[r²SCAN with HSE06 band edges] Ba3SrZn2W2O12 in R3m, no. 160, substitutional N on the O site, Wyckoff position 9b at (0.17, 0.83, 0.08): unpaired electrons (charge +3) = 0.00, unpaired electrons (charge +2) = 1, unpaired electrons (charge +1) = 0.00, unpaired electrons (charge -1) = 0.00
[r²SCAN with HSE06 band edges] LiVO2(TeO3) in P2_12_12_1, no. 19, Te on the Li site: unpaired electrons (charge +5) = 0.00, unpaired electrons (charge +3) = 0.00, unpaired electrons (charge +2) = 1, unpaired electrons (charge +1) = 0.00, unpaired electrons (charge 0) = 1, unpaired electrons (charge -1) = 0.00
[r²SCAN with HSE06 band edges] VRuAs in F-43m, no. 216, substitutional O on the As site: unpaired electrons (charge +1) = 0.00, unpaired electrons (charge 0) = 1, unpaired electrons (charge -1) = 0.00
[r²SCAN with HSE06 band edges] SnB4O7 in Pmn21, C on O's site, site 4b at 0.22 0.87 0.27 (remark: further charges may be stable): unpaired electrons (charge 0) = 0.00, unpaired electrons (charge -1) = 1, unpaired electrons (charge -2) = 0.00
[r²SCAN with HSE06 band edges] CaGa2Se4 in Fddd, Ca on Ga's site, site 32h at 0.08 0.3 0.25 (remark: further charges may be stable): unpaired electrons (charge 0) = 1, unpaired electrons (charge -1) = 0.00
[r²SCAN with HSE06 band edges] Sr2(NO3)(OH)3 in P-62m, no. 189, interstitial O: unpaired electrons (charge +1) = 1, unpaired electrons (charge 0) = 0.00, unpaired electrons (charge -2) = 0.00
[r²SCAN+rVV10 with HSE06 band edges] trigonal Se in P3_121, no. 152, H at an interstitial site: unpaired electrons (charge +1) = 0.00, unpaired electrons (charge 0) = 1, unpaired electrons (charge -1) = 0.00
[r²SCAN with HSE06 band edges] Ba3P6O6N8 in P-3, no. 147, interstitial O: unpaired electrons (charge +1) = 1, unpaired electrons (charge -1) = 1, unpaired electrons (charge -2) = 0.00